DFT results

We ran BLYP on the (10-10) surface of RuNi2Si6 in P-3m1 (6.7 Å film) and found that its density of states within about 0.2 eV of the Fermi level is 0.408 states/eV per atom.
When the (001) YB12 surface in No. 225 (11.2 Å film) is calculated with PBE, the density of states within about 0.2 eV of the Fermi level is 0.169 states/eV per atom.
When a 2D sheet of 2H-LaBr2 (3 layers) is calculated with LDA, the density of states within about 0.2 eV of the Fermi level is 1.429 states/eV per atom.
When TiCoNi2Al2 in No. 156 is calculated with vdW-DF2, the density of states within about 0.2 eV of the Fermi level is 0.800 states/eV per atom.
When the (110) B2 AlRu surface in No. 221 (4.2 Å film) is calculated with PBE, the density of states within about 0.2 eV of the Fermi level is 1.502 states/eV per atom.
We ran PBEsol on the (010) surface of ZrTiSi4 in Pmmn (5.4 Å film) and found that its density of states within about 0.2 eV of the Fermi level is 0.480 states/eV per atom.
When the (010) HfZr5N6 surface in No. 12 (14.5 Å film) is calculated with r2SCAN, the density of states within about 0.2 eV of the Fermi level is 0.356 states/eV per atom.
We ran PBE on the (010) PtNiGe2 surface in No. 11 (5.4 Å film) and found that its density of states within about 0.2 eV of the Fermi level is 0.544 states/eV per atom.
We ran PW91 on the (001) surface of NiCu2 in I4/mmm (10.6 Å film) (remark: doubtful) and found that its density of states within about 0.2 eV of the Fermi level is 0.736 states/eV per atom.
When the (100) surface of LiSc in P4/nmm (8.0 Å film) is calculated with r2SCAN, the density of states within about 0.2 eV of the Fermi level is 1.124 states/eV per atom.
We ran r2SCAN+rVV10 on the (110) B2 VFe surface (16.1 Å film) (remark: doubtful) and found that its density of states within about 0.2 eV of the Fermi level is 0.860 states/eV per atom, its spin polarisation near the Fermi level is 25.37 % and its largest spin moment on one atom is 1.993 μB.
We ran PBEsol on the (10-10) hcp Hf surface in No. 194 (13.7 Å film) and found that its density of states within about 0.2 eV of the Fermi level is 1.181 states/eV per atom.
We ran PBEsol on the (111) bcc Fe surface (9.0 Å film) and found that its density of states within about 0.2 eV of the Fermi level is 1.141 states/eV per atom, its spin polarisation near the Fermi level is -1.35 % and its largest spin moment on one atom is 2.841 μB.
When the (10-10) NiAs-type VP surface in No. 194 (5.3 Å film) is calculated with rVV10, the density of states within about 0.2 eV of the Fermi level is 0.999 states/eV per atom.
When the (10-10) Ba3Al3SiGe2 surface in No. 155 (6.6 Å film) is calculated with PBEsol, the density of states within about 0.2 eV of the Fermi level is 0.383 states/eV per atom.
We ran LDA on Ti4CN3 in No. 123 and found that its density of states within about 0.2 eV of the Fermi level is 0.395 states/eV per atom.
When C16 Al2Cu is calculated with PBE, the density of states within about 0.2 eV of the Fermi level is 0.347 states/eV per atom.
When the (110) Li2AgAl surface in No. 216 (8.8 Å film) is calculated with PBE+D4, the density of states within about 0.2 eV of the Fermi level is 0.311 states/eV per atom.
When LiFeAs in No. 129 is calculated with PBE, the density of states within about 0.2 eV of the Fermi level is 0.599 states/eV per atom, the spin polarisation near the Fermi level is -47.08 % and the largest spin moment on one atom is 0.391 μB.
We ran r2SCAN on YMnAs2 in No. 129 and found that its density of states within about 0.2 eV of the Fermi level is 0.340 states/eV per atom, its spin polarisation near the Fermi level is 5.89 % and its largest spin moment on one atom is 3.631 μB.
When the (010) CoPtNi surface in No. 44 (7.3 Å film) is calculated with vdW-DF-cx, the density of states within about 0.2 eV of the Fermi level is 1.442 states/eV per atom, the spin polarisation near the Fermi level is -72.62 % and the largest spin moment on one atom is 1.944 μB.
When the (11-20) HfN surface in No. 186 (3.5 Å film) is calculated with PBE, the density of states within about 0.2 eV of the Fermi level is 0.493 states/eV per atom.
When the (0001) surface of Li3Ga2 in R-3m (9.2 Å film) is calculated with PBEsol, the density of states within about 0.2 eV of the Fermi level is 0.481 states/eV per atom.
When the (110) Co3Pd surface in No. 47 (8.3 Å film) is calculated with PBEsol, the density of states within about 0.2 eV of the Fermi level is 0.987 states/eV per atom, the spin polarisation near the Fermi level is -73.64 % and the largest spin moment on one atom is 1.862 μB.
When BaNiS2 in P4/nmm is calculated with r2SCAN, the density of states within about 0.2 eV of the Fermi level is 0.403 states/eV per atom.
When ordered NiSi0.5Ge0.5 in No. 26 is calculated with PBE, the density of states within about 0.2 eV of the Fermi level is 0.307 states/eV per atom.
When a sheet of TiBr3 in R-3 (1 layer) is calculated with PBE+D3(BJ), the density of states within about 0.2 eV of the Fermi level is 0.752 states/eV per atom, the spin polarisation near the Fermi level is 100 % and the largest spin moment on one atom is 0.811 μB.
When a (100) thin film of InSb (about 8 Å thick, with As for the outermost Sb) is calculated with PBEsol, the density of states within about 0.2 eV of the Fermi level is 0.498 states/eV per atom.
We ran LDA on the (101) Zr2Ir surface in No. 140 (10.6 Å film) and found that its density of states within about 0.2 eV of the Fermi level is 1.111 states/eV per atom.
When the (100) surface of LaPd2As2 in I4/mmm (6.4 Å film) is calculated with PBE (remark: doubtful), the density of states within about 0.2 eV of the Fermi level is 0.465 states/eV per atom.
When the (11-20) AuCuSn2 surface in No. 164 (4.2 Å film) is calculated with PBE, the density of states within about 0.2 eV of the Fermi level is 0.558 states/eV per atom.
When the (001) RuO2 surface in No. 136 (7.8 Å film) is calculated with PBE, the density of states within about 0.2 eV of the Fermi level is 0.515 states/eV per atom.